Calculated properties

Calculations on ZnNi2F6 [P42/mnm] with r2SCAN+U yield an electrons per atom (filled shells, Zn 3d) of 10, a band centre from the valence band top (filled shells, Zn 3d) of -3.20 eV, an electrons per atom (filled shells, Ni 3d) of 8.1, a band centre from the valence band top (filled shells, Ni 3d) of -1.66 eV, an electrons per atom (filled shells, F 2p) of 5.8 and a band centre from the valence band top (filled shells, F 2p) of -3.26 eV.

Calculations on monoclinic NaGaAs [C2/m] with HSE06 yield a calculated least direct gap of 0.98 eV and a calculated band gap with spin-orbit coupling of 0.66 eV.

With r2SCAN, we obtain for KZn4P3 [R-3m] a mean Bader basin volume (K) of 20.8 Å³, a mean Bader basin volume (Zn) of 14.6 Å³ and a mean Bader basin volume (P) of 26.7 Å³.

With r2SCAN, we obtain for WMn4Ru [F-43m] a unscreened plasma energy of free electrons of 2.57 eV, a lowest plasmon of 10.70 eV, a sunlight absorbed by an opaque piece of 36 %, a daylight through a 10 nm film of 12 % and a mean interband ε2 from 800 to 2500 nm of 57.